Calculated properties

## isolated Rh adatom at an Si-alloyed A-type step edge on Rh(111) (Si in alternate edge sites)
PBEsol results
remark: the same calculation in r2SCAN+rVV10 missed its lab check on metal adatoms; the adatom is metastable, as it's lower once it enters or rearranges the surface; the added element's arrangement is assumed
E_ads(step foot) relative to the gas-phase atom (negative = exothermic): -6.363 eV

## isolated Ru adatom at the B-type step of Ru(0001), triangular microfacet, with every third step-edge site occupied by Cu
RPBE results
remark: the same calculation in r2SCAN+rVV10 missed its lab check on metal adatoms; functionals disagree on its spin; the added element's arrangement is assumed
E_ads(step foot) relative to the gas-phase atom (negative = exothermic): -5.154 eV